DFT results

crystal; case; functional; remark; result
amorphous In-Ga-Zn oxide (In:Ga:Zn = 4:1:1); "O atom (bonded to 2 In and 1 Ga; 2.92 Å from the defect) at interstitial H (charge -1; as a hydroxyl; nearest metals Zn at 2.3 Å, Ga at 2.5 Å, In at 2.5 Å, Zn at 2.7 Å and Ga at 2.8 Å)"; r²SCAN; "not checked against measurements; a learned potential made the glass; it may ionize in a larger cell; metals trap two of the electrons, and in HSE06 such forms are almost never as stable as charge +1; without the cell's charged background, about 0.2 eV higher per unit of positive charge; with the core hole its sign may differ"; "initial-state O 1s binding-energy shift (relative to its element's mean in the defect-free film) -0.19 eV; initial-state O 1s binding-energy shift (relative to the same atom without the defect) -0.04 eV"
amorphous InGaZnO4 generated with a cooling rate of 3 K/ps; "O atom (bonded to 2 In and 1 Ga; 3.21 Å from the defect) at an O vacancy (charge 0; the missing O was bonded to 1 In and 2 Ga; nearest metals Ga at 1.5 Å, Ga at 1.7 Å, In at 2.4 Å, In at 3.2 Å and Ga at 3.6 Å)"; r²SCAN; "not checked against measurements; a learned potential made the glass; with the core hole its sign may differ"; "initial-state O 1s binding-energy shift (relative to its element's mean in the defect-free film) -0.14 eV; initial-state O 1s binding-energy shift (relative to the same atom without the defect) 0.05 eV"
amorphous In-Ga-Zn oxide (In:Ga:Zn = 1:1:4); "O atom (bonded to 1 Ga and 3 Zn; 2.94 Å from the defect) at an O vacancy holding two H (charge 0; as two H on metals; the missing O was bonded to 1 Ga and 2 Zn; nearest metals Zn at 1.8 Å, Zn at 1.9 Å, Ga at 2.4 Å, Zn at 3.3 Å and Ga at 3.3 Å)"; r²SCAN; "not checked against measurements; a learned potential made the glass; with the core hole its sign may differ"; "initial-state O 1s binding-energy shift (relative to its element's mean in the defect-free film) 0.38 eV; initial-state O 1s binding-energy shift (relative to the same atom without the defect) 0.11 eV"
a-InGaZnO (In:Ga:Zn = 1:3:6); "O atom (bonded to 1 Ga and 3 Zn; 3.69 Å from the defect) at interstitial H (charge -1; as a hydroxyl; nearest metals Ga at 2.3 Å, Zn at 2.4 Å, Zn at 2.7 Å, Zn at 2.8 Å and In at 3.0 Å)"; r²SCAN; "not checked against measurements; a learned potential made the glass; metals trap two of the electrons, and in HSE06 such forms are almost never as stable as charge +1; without the cell's charged background, about 0.2 eV higher per unit of positive charge; with the core hole its sign may differ"; "initial-state O 1s binding-energy shift (relative to its element's mean in the defect-free film) 0.29 eV; initial-state O 1s binding-energy shift (relative to the same atom without the defect) 0.12 eV"
a-InGaZnO (In:Ga:Zn = 3:1:2); "O atom (bonded to 2 Ga and 1 Zn; to 1 In and 2 Ga without the defect; 2.98 Å from the defect) at an O vacancy holding one H (charge -1; as H on metal; the missing O was bonded to 1 In, 1 Ga and 2 Zn; nearest metals Zn at 1.9 Å, Ga at 1.9 Å, Zn at 2.4 Å, In at 3.2 Å and Ga at 3.4 Å)"; r²SCAN; "not checked against measurements; a learned potential made the glass; it may ionize in a larger cell; metals trap two of the electrons, and in HSE06 such forms are almost never as stable as charge +1; without the cell's charged background, about 0.2 eV higher per unit of positive charge; with the core hole its sign may differ"; "initial-state O 1s binding-energy shift (relative to its element's mean in the defect-free film) 0.26 eV; initial-state O 1s binding-energy shift (relative to the same atom without the defect) 0.17 eV"
amorphous In-Zn oxide (In:Zn = 2:1); "O atom (bonded to 4 In; 3.52 Å from the defect) at interstitial H (charge -1; as H on metal; nearest metals In at 1.9 Å, In at 2.1 Å, In at 3.6 Å, In at 3.7 Å and In at 3.8 Å)"; r²SCAN; "not checked against measurements; a learned potential made the glass; usually not the lowest form at this charge; without the cell's charged background, about 0.2 eV higher per unit of positive charge; with the core hole its sign may differ"; "initial-state O 1s binding-energy shift (relative to its element's mean in the defect-free film) -0.04 eV; initial-state O 1s binding-energy shift (relative to the same atom without the defect) -0.10 eV"
amorphous In2O3; "O atom (neighbours In at 2.04 Å (which has 4 O), In at 2.08 Å (6 O), In at 2.15 Å (5 O); 2.31 Å from the defect) at an O vacancy (charge 0; the missing O was bonded to 4 In; nearest metals In at 1.8 Å, In at 2.0 Å, In at 2.6 Å, In at 3.0 Å and In at 3.7 Å)"; r²SCAN; "not checked against measurements; a learned potential made the glass; it may ionize in a larger cell; with the core hole its sign may differ"; "initial-state O 1s binding-energy shift (relative to its element's mean in the defect-free film) 0.49 eV; initial-state O 1s binding-energy shift (relative to the same atom without the defect) 0.59 eV"
amorphous In-Ga mixed oxide with a molar In-to-Ga ratio of 2:1; "O atom (bonded to 2 In and 2 Ga; 3.17 Å from the defect) at an O vacancy holding two H (charge +2; as one H on metal and a hydroxyl; the missing O was bonded to 4 In; nearest metals In at 2.1 Å, In at 2.2 Å, In at 2.3 Å, In at 2.6 Å and In at 3.6 Å)"; r²SCAN; "not checked against measurements; a learned potential made the glass; without the cell's charged background, about 0.2 eV higher per unit of positive charge; with the core hole its sign may differ"; "initial-state O 1s binding-energy shift (relative to its element's mean in the defect-free film) 0.21 eV; initial-state O 1s binding-energy shift (relative to the same atom without the defect) 0.33 eV"
amorphous In-Ga-Zn oxide (In:Ga:Zn = 2:2:1); "O atom (bonded to 2 In and 2 Ga; 3.56 Å from the defect) at interstitial H (charge -1; as H on metal; nearest metals Zn at 1.6 Å, In at 2.3 Å, In at 2.6 Å, Ga at 3.4 Å and In at 3.6 Å)"; r²SCAN; "not checked against measurements; a learned potential made the glass; usually not the lowest form at this charge; without the cell's charged background, about 0.2 eV higher per unit of positive charge; with the core hole its sign may differ"; "initial-state O 1s binding-energy shift (relative to its element's mean in the defect-free film) -0.03 eV; initial-state O 1s binding-energy shift (relative to the same atom without the defect) -0.18 eV"
amorphous Ga2O3; "O atom (bonded to 3 Ga; 1.52 Å from the defect) at interstitial H (charge +1; as a hydroxyl; nearest metals Ga at 2.2 Å, Ga at 2.3 Å, Ga at 2.6 Å, Ga at 2.9 Å and Ga at 2.9 Å)"; r²SCAN; "not checked against measurements; a learned potential made the glass; includes a lasting rearrangement of the glass; without the cell's charged background, about 0.2 eV higher per unit of positive charge; with the core hole its sign may differ"; "initial-state O 1s binding-energy shift (relative to its element's mean in the defect-free film) 0.05 eV; initial-state O 1s binding-energy shift (relative to the same atom without the defect) 0.10 eV"
amorphous In-Ga oxide (In:Ga = 1:2); "O atom (bonded to 3 Ga; 3.04 Å from the defect) at an O vacancy (charge +2; the missing O was bonded to 1 In and 2 Ga; nearest metals Ga at 1.7 Å, Ga at 1.9 Å, In at 2.2 Å, In at 3.2 Å and Ga at 3.5 Å)"; r²SCAN; "not checked against measurements; a learned potential made the glass; without the cell's charged background, about 0.2 eV higher per unit of positive charge; with the core hole its sign may differ"; "initial-state O 1s binding-energy shift (relative to its element's mean in the defect-free film) 0.24 eV; initial-state O 1s binding-energy shift (relative to the same atom without the defect) -0.14 eV"
amorphous In-Ga mixed oxide with a molar In-to-Ga ratio of 1:1; "O atom (bonded to 3 In and 1 Ga; 3.98 Å from the defect) at interstitial H (charge -1; as H on metal; nearest metals In at 1.7 Å, In at 2.0 Å, Ga at 3.2 Å, Ga at 3.5 Å and In at 3.5 Å)"; r²SCAN; "not checked against measurements; a learned potential made the glass; usually not the lowest form at this charge; includes a lasting rearrangement of the glass; without the cell's charged background, about 0.2 eV higher per unit of positive charge; with the core hole its sign may differ"; "initial-state O 1s binding-energy shift (relative to its element's mean in the defect-free film) -0.12 eV; initial-state O 1s binding-energy shift (relative to the same atom without the defect) -0.14 eV"
a-InGaZnO (In:Ga:Zn = 10:1:1); "O atom (bonded to 3 In and 1 Zn; 3.44 Å from the defect) at interstitial H (charge -1; as a hydroxyl; nearest metals In at 2.5 Å, In at 2.6 Å, In at 2.8 Å, In at 2.8 Å and Zn at 3.4 Å)"; r²SCAN; "not checked against measurements; a learned potential made the glass; it may ionize in a larger cell; metals trap two of the electrons, and in HSE06 such forms are almost never as stable as charge +1; without the cell's charged background, about 0.2 eV higher per unit of positive charge; with the core hole its sign may differ"; "initial-state O 1s binding-energy shift (relative to its element's mean in the defect-free film) 0.11 eV; initial-state O 1s binding-energy shift (relative to the same atom without the defect) -0.25 eV"
amorphous In-Zn mixed oxide with a molar In-to-Zn ratio of 1:3; "O atom (bonded to 1 In and 3 Zn; 3.59 Å from the defect) at interstitial H (charge -1; as H on metal; nearest metals Zn at 1.7 Å, Zn at 1.7 Å, Zn at 2.6 Å, In at 3.0 Å and Zn at 3.1 Å)"; r²SCAN; "not checked against measurements; a learned potential made the glass; usually not the lowest form at this charge; includes a lasting rearrangement of the glass; without the cell's charged background, about 0.2 eV higher per unit of positive charge; with the core hole its sign may differ"; "initial-state O 1s binding-energy shift (relative to its element's mean in the defect-free film) -0.37 eV; initial-state O 1s binding-energy shift (relative to the same atom without the defect) -0.35 eV"
a-InGaZnO (In:Ga:Zn = 5:1:3); "O atom (bonded to 3 In; 3.32 Å from the defect) at an O vacancy holding two H (charge 0; as two H on metals; the missing O was bonded to 3 In and 1 Zn; nearest metals In at 2.0 Å, In at 2.5 Å, Zn at 2.5 Å, In at 2.7 Å and In at 2.8 Å)"; r²SCAN; "not checked against measurements; a learned potential made the glass; includes a lasting rearrangement of the glass; with the core hole its sign may differ"; "initial-state O 1s binding-energy shift (relative to its element's mean in the defect-free film) -0.22 eV; initial-state O 1s binding-energy shift (relative to the same atom without the defect) 0.16 eV"
a-InGaZnO (In:Ga:Zn = 1:2:1); "O atom (bonded to 1 In, 1 Ga and 1 Zn; 3.96 Å from the defect) at an O vacancy (charge 0; the missing O was bonded to 3 Ga; nearest metals Ga at 1.6 Å, Ga at 1.6 Å, Ga at 2.4 Å, Ga at 3.2 Å and Zn at 3.4 Å)"; r²SCAN; "not checked against measurements; a learned potential made the glass; with the core hole its sign may differ"; "initial-state O 1s binding-energy shift (relative to its element's mean in the defect-free film) -0.10 eV; initial-state O 1s binding-energy shift (relative to the same atom without the defect) 0.02 eV"
a-InGaZnO (In:Ga:Zn = 2:1:2); "O atom (bonded to 2 Ga and 2 Zn; 2.83 Å from the defect) at an O vacancy holding two H (charge +2; as one H on metal and a hydroxyl; the missing O was bonded to 3 In and 1 Ga; nearest metals Ga at 1.8 Å, In at 2.3 Å, In at 2.5 Å, In at 2.5 Å and Ga at 3.6 Å)"; r²SCAN; "not checked against measurements; a learned potential made the glass; without the cell's charged background, about 0.2 eV higher per unit of positive charge; with the core hole its sign may differ"; "initial-state O 1s binding-energy shift (relative to its element's mean in the defect-free film) 0.42 eV; initial-state O 1s binding-energy shift (relative to the same atom without the defect) -0.02 eV"
a-InGaZnO (In:Ga:Zn = 3:2:1); "O atom (bonded to 3 In and 1 Zn; 3.08 Å from the defect) at interstitial H (charge -1; as a hydroxyl; nearest metals Ga at 2.3 Å, Zn at 2.5 Å, Ga at 2.6 Å, In at 2.8 Å and In at 2.8 Å)"; r²SCAN; "not checked against measurements; a learned potential made the glass; metals trap two of the electrons, and in HSE06 such forms are almost never as stable as charge +1; includes a lasting rearrangement of the glass; without the cell's charged background, about 0.2 eV higher per unit of positive charge; with the core hole its sign may differ"; "initial-state O 1s binding-energy shift (relative to its element's mean in the defect-free film) 0.09 eV; initial-state O 1s binding-energy shift (relative to the same atom without the defect) -0.37 eV"
amorphous In-Zn mixed oxide with a molar In-to-Zn ratio of 5:1; "O atom (bonded to 4 In; 3.78 Å from the defect) at interstitial H (charge -1; as a hydroxyl; nearest metals Zn at 2.5 Å, In at 2.6 Å, In at 2.8 Å, In at 2.9 Å and In at 2.9 Å)"; r²SCAN; "not checked against measurements; a learned potential made the glass; it may ionize in a larger cell; metals trap two of the electrons, and in HSE06 such forms are almost never as stable as charge +1; includes a lasting rearrangement of the glass; without the cell's charged background, about 0.2 eV higher per unit of positive charge; with the core hole its sign may differ"; "initial-state O 1s binding-energy shift (relative to its element's mean in the defect-free film) 0.26 eV; initial-state O 1s binding-energy shift (relative to the same atom without the defect) -0.02 eV"
a-InGaZnO (In:Ga:Zn = 3:1:1); "O atom (bonded to 2 In and 2 Zn; 2.86 Å from the defect) at an O vacancy holding one H (charge +1; as H on metal; the missing O was bonded to 3 In; nearest metals In at 2.0 Å, In at 2.1 Å, In at 2.2 Å, In at 3.2 Å and Ga at 3.6 Å)"; r²SCAN; "not checked against measurements; a learned potential made the glass; without the cell's charged background, about 0.2 eV higher per unit of positive charge; with the core hole its sign may differ"; "initial-state O 1s binding-energy shift (relative to its element's mean in the defect-free film) -0.11 eV; initial-state O 1s binding-energy shift (relative to the same atom without the defect) 0.14 eV"
a-InGaZnO (In:Ga:Zn = 2:1:1); "O atom (neighbours Ga at 1.85 Å (which has 5 O), Zn at 2.10 Å (4 O), Zn at 2.10 Å (4 O), In at 2.17 Å (6 O); 2.37 Å from the defect) at interstitial H (charge -1; as H on metal; nearest metals In at 1.8 Å, Zn at 1.9 Å, Zn at 1.9 Å, Zn at 2.3 Å and Ga at 3.2 Å)"; r²SCAN; "not checked against measurements; a learned potential made the glass; usually not the lowest form at this charge; without the cell's charged background, about 0.2 eV higher per unit of positive charge; with the core hole its sign may differ"; "initial-state O 1s binding-energy shift (relative to its element's mean in the defect-free film) -0.13 eV; initial-state O 1s binding-energy shift (relative to the same atom without the defect) -0.57 eV"
amorphous In-Ga-Zn oxide (In:Ga:Zn = 4:2:3); "O atom (bonded to 2 In, 1 Ga and 1 Zn; to 1 In, 1 Ga and 1 Zn without the defect; 3.80 Å from the defect) at an O vacancy holding one H (charge -1; as H on metal; the missing O was bonded to 3 In and 1 Zn; nearest metals In at 2.2 Å, In at 2.2 Å, Zn at 2.3 Å, In at 2.3 Å and Ga at 3.2 Å)"; r²SCAN; "not checked against measurements; a learned potential made the glass; it may ionize in a larger cell; metals trap two of the electrons, and in HSE06 such forms are almost never as stable as charge +1; without the cell's charged background, about 0.2 eV higher per unit of positive charge; with the core hole its sign may differ"; "initial-state O 1s binding-energy shift (relative to its element's mean in the defect-free film) -0.47 eV; initial-state O 1s binding-energy shift (relative to the same atom without the defect) -0.11 eV"
amorphous In-Ga-Zn oxide (In:Ga:Zn = 5:1:6); "O atom (bonded to 2 In and 1 Zn; to 2 In and 2 Zn without the defect; 1.45 Å from the defect) at an O vacancy holding two H (charge +2; as one H on metal and a hydroxyl; the missing O was bonded to 1 In and 3 Zn; nearest metals Zn at 1.8 Å, In at 2.0 Å, Zn at 2.4 Å, Zn at 2.4 Å and In at 3.6 Å)"; r²SCAN; "not checked against measurements; a learned potential made the glass; includes a lasting rearrangement of the glass; without the cell's charged background, about 0.2 eV higher per unit of positive charge; with the core hole its sign may differ"; "initial-state O 1s binding-energy shift (relative to its element's mean in the defect-free film) -0.35 eV; initial-state O 1s binding-energy shift (relative to the same atom without the defect) -0.16 eV"
amorphous In-Ga mixed oxide with a molar In-to-Ga ratio of 3:1; "O atom (bonded to 2 In and 1 Ga; to 3 In and 1 Ga without the defect; 2.69 Å from the defect) at interstitial H (charge -1; as H on metal; nearest metals In at 1.8 Å, In at 1.9 Å, Ga at 3.1 Å, In at 3.2 Å and In at 3.4 Å)"; r²SCAN; "not checked against measurements; a learned potential made the glass; usually not the lowest form at this charge; includes a lasting rearrangement of the glass; without the cell's charged background, about 0.2 eV higher per unit of positive charge; with the core hole its sign may differ"; "initial-state O 1s binding-energy shift (relative to its element's mean in the defect-free film) 0.00 eV; initial-state O 1s binding-energy shift (relative to the same atom without the defect) -0.41 eV"
amorphous HfO2 on amorphous In3GaZn2O8; model's only O atom bonded to two Hf, one In and one Zn in the amorphous HfO2 in a stack; PBEsol on HSE06 geometries; "atoms' shifts narrowly missed their lab check; one small model of the interface; includes this model's interface dipole"; initial-state O 1s binding-energy shift (relative to the mean line inside the amorphous In3GaZn2O8) 0.23 eV
a-InGaZnO (In:Ga:Zn = 1:1:2); "O atom (bonded to 4 Zn; 3.06 Å from the defect) at interstitial H (charge -1; as H on metal; nearest metals Ga at 1.6 Å, Zn at 2.1 Å, Zn at 3.0 Å, In at 3.2 Å and Zn at 3.3 Å)"; r²SCAN; "not checked against measurements; a learned potential made the glass; usually not the lowest form at this charge; includes a lasting rearrangement of the glass; without the cell's charged background, about 0.2 eV higher per unit of positive charge; with the core hole its sign may differ"; "initial-state O 1s binding-energy shift (relative to its element's mean in the defect-free film) 0.25 eV; initial-state O 1s binding-energy shift (relative to the same atom without the defect) -0.01 eV"
amorphous In-Zn mixed oxide with a molar In-to-Zn ratio of 1:1; "O atom (bonded to 1 In and 3 Zn; to 2 In and 2 Zn without the defect; 3.06 Å from the defect) at an O vacancy holding one H (charge +1; as H on metal; the missing O was bonded to 1 In and 3 Zn; nearest metals Zn at 1.9 Å, Zn at 2.0 Å, Zn at 2.2 Å, In at 2.4 Å and Zn at 3.0 Å)"; r²SCAN; "not checked against measurements; a learned potential made the glass; without the cell's charged background, about 0.2 eV higher per unit of positive charge; with the core hole its sign may differ"; "initial-state O 1s binding-energy shift (relative to its element's mean in the defect-free film) 0.27 eV; initial-state O 1s binding-energy shift (relative to the same atom without the defect) 0.31 eV"
amorphous Ga-Zn mixed oxide with a molar Ga-to-Zn ratio of 2:1; "O atom (bonded to 1 Ga and 2 Zn; 3.99 Å from the defect) at interstitial H (charge -1; as a hydroxyl; nearest metals Ga at 2.5 Å, Ga at 2.5 Å, Zn at 2.9 Å, Ga at 3.0 Å and Ga at 3.2 Å)"; r²SCAN; "not checked against measurements; a learned potential made the glass; metals trap two of the electrons, and in HSE06 such forms are almost never as stable as charge +1; includes a lasting rearrangement of the glass; without the cell's charged background, about 0.2 eV higher per unit of positive charge; with the core hole its sign may differ"; "initial-state O 1s binding-energy shift (relative to its element's mean in the defect-free film) -0.23 eV; initial-state O 1s binding-energy shift (relative to the same atom without the defect) -0.03 eV"
amorphous Ga-Zn oxide (Ga:Zn = 1:2); "O atom (bonded to 1 Ga and 2 Zn; 3.13 Å from the defect) at interstitial H (charge -1; as H on metal; nearest metals Zn at 1.6 Å, Zn at 1.6 Å, Zn at 2.6 Å, Zn at 2.8 Å and Zn at 3.5 Å)"; r²SCAN; "not checked against measurements; a learned potential made the glass; usually not the lowest form at this charge; includes a lasting rearrangement of the glass; without the cell's charged background, about 0.2 eV higher per unit of positive charge; with the core hole its sign may differ"; "initial-state O 1s binding-energy shift (relative to its element's mean in the defect-free film) -0.43 eV; initial-state O 1s binding-energy shift (relative to the same atom without the defect) -0.33 eV"
amorphous Ga-Zn mixed oxide with a molar Ga-to-Zn ratio of 1:1; "O atom (bonded to 2 Ga and 1 Zn; 2.53 Å from the defect) at an O vacancy holding one H (charge -1; as H on metal; the missing O was bonded to 2 Ga and 2 Zn; nearest metals Ga at 1.5 Å, Ga at 1.6 Å, Zn at 1.9 Å, Zn at 2.4 Å and Zn at 2.9 Å)"; r²SCAN; "not checked against measurements; a learned potential made the glass; metals trap two of the electrons, and in HSE06 such forms are almost never as stable as charge +1; without the cell's charged background, about 0.2 eV higher per unit of positive charge; with the core hole its sign may differ"; "initial-state O 1s binding-energy shift (relative to its element's mean in the defect-free film) -0.10 eV; initial-state O 1s binding-energy shift (relative to the same atom without the defect) -0.11 eV"
amorphous In-Zn mixed oxide with a molar In-to-Zn ratio of 1:2; "O atom (bonded to 1 In and 2 Zn; 2.60 Å from the defect) at interstitial H (charge -1; as H on metal; nearest metals Zn at 1.6 Å, In at 1.9 Å, Zn at 2.7 Å, Zn at 2.8 Å and Zn at 2.8 Å)"; r²SCAN; "not checked against measurements; a learned potential made the glass; the structure isn't a minimum in HSE06; usually not the lowest form at this charge; without the cell's charged background, about 0.2 eV higher per unit of positive charge; with the core hole its sign may differ"; "initial-state O 1s binding-energy shift (relative to its element's mean in the defect-free film) -0.56 eV; initial-state O 1s binding-energy shift (relative to the same atom without the defect) -0.19 eV"
amorphous Ga-Zn mixed oxide with a molar Ga-to-Zn ratio of 5:1; "O atom (bonded to 2 Ga and 2 Zn; 2.66 Å from the defect) at an O vacancy holding two H (charge 0; as two H on metals; the missing O was bonded to 2 Ga and 2 Zn; nearest metals Zn at 1.8 Å, Ga at 2.0 Å, Ga at 2.1 Å, Zn at 2.3 Å and Ga at 3.3 Å)"; r²SCAN; "not checked against measurements; a learned potential made the glass; with the core hole its sign may differ"; "initial-state O 1s binding-energy shift (relative to its element's mean in the defect-free film) -0.55 eV; initial-state O 1s binding-energy shift (relative to the same atom without the defect) -0.02 eV"